Calculated properties

## alpha-quartz silica (P3<sub>2</sub>21)
PBE results
energy relative to the P21 phase: 7.25 meV atom⁻¹

## orthorhombic ordered Hf<sub>0.5</sub>Zr<sub>0.5</sub>O<sub>2</sub> (Cmmm)
PBEsol results
energy relative to the P21 phase: 65.10 meV atom⁻¹